| Compound | Symmetry | System | Functional | Cell volume per atom [A^3/atom] |
|---|---|---|---|---|
| TaW2N3 (tantalum tungsten nitride) | P-62c, hexagonal | +1.2% (0001) biaxial strain | MACE-MPA-0 (machine-learned potential) | 10.3 |